DFT results

A cobalt dopant on a silver site in KAgO (space group I4/mmm, tetragonal) (substituted fraction x = 1/12) was studied in r2SCAN+rVV10, where its M_tot per cell equals 2 μ_B and its maximum spin magnetic moment on a single atom equals 1.710 μ_B.

HfTa2C3 (space group C2/m) was studied in PBE, where its DOS within ~0.4 eV of E_F equals 0.276 states/eV per atom.

Y2Sc4AlGaN8 (space group Cmmm, orthorhombic) was studied in PBEsol, where its density ρ equals 5.090 g/cc, its ⟨d_NN⟩ equals 2.154 Å, its length of lattice vector a equals 6.486 Å, its unit-cell parameter b equals 8.783 Å, its cell parameter along the c axis equals 6.487 Å and its avg. distance from Al to its 6 NNs equals 2.160 Å.

SnSi11 (space group Cm, monoclinic) was studied in PBEsol, where its bulk modulus B equals 87 GPa.